At the r²SCAN+rVV10+SOC level, In substituting for Mg in CsMg4Bi3 (P4/mmm) (1 in 16) shows a computed gap between filled and empty levels of 0.000 eV.

At the N12 level, ordered Sn$_{0.1875}$Ge$_{0.8125}$ (No. 8) shows a computed gap between filled and empty levels of 0.000 eV.

At the HISS level, Se$_{Si}$ in chalcopyrite MgSiAs$_{2}$ (No. 122) (1 of 8 replaced) shows a computed gap between filled and empty levels of 0.642 eV.

According to DD-PBE0, Mn$_{S}$ (site 1 of 3) in TiS$_{3}$ (No. 11) (1 of 24 replaced) has a computed gap between filled and empty levels of 0.297 eV, a net spin moment of the cell of 3 μB and a largest spin moment on one atom of 3.898 μB.

According to r2SCAN meta-GGA, V$_{Ga}^{×}$ in KGa (No. 62) (simulation box of 32 atoms) has a computed gap between filled and empty levels of 0.000 eV.

At the DFT-LDA level, C$_{N}$ (site 3 of 7) in Y$_{3}$Sc$_{4}$N$_{7}$ (No. 44) (1 of 14 replaced) shows a computed gap between filled and empty levels of 0.000 eV.

According to r²SCAN+D3(BJ), Sn$_{As}$ in SrCuAs (No. 194) (12.5% Sn doping) has a computed gap between filled and empty levels of 0.000 eV.

At the HSE06 hybrid DFT level, V$_{Sb}^{×}$ (next to 3 Ga and 1 In) in In$_{2}$Ga$_{3}$PSb$_{4}$ (No. 8) (simulation box of 30 atoms) shows a computed gap between filled and empty levels of 0.000 eV and a largest spin moment on one atom of 0.080 μB.

At the vdW-DF2 level, Ag$_{Cd}$ in stannite Cu$_{2}$CdGeSe$_{4}$ (No. 121) (1 of 5 replaced) shows a computed gap between filled and empty levels of 0.000 eV.

At the HSE06 hybrid DFT level, La$_{5}$Ru$_{3}$Ga$_{2}$ (No. 199) shows a computed gap between filled and empty levels of 0.000 eV.

At the PBEsol+U level, N substituting for O (5-fold site) in La2FeAlO6 (C2/m) (16.7% N) shows a computed gap between filled and empty levels of 0.000 eV.

At the DFT-LDA level, CoAl$_{2}$S$_{4}$ (No. 141) (remark: not the ground state) shows a computed gap between filled and empty levels of 0.000 eV.